DFT results

Task: estimate the PET-OMat-S (machine-learned potential) result for Sn2GaPt9 [P-3m1].
Answer: volume 16.3 Å³ per atom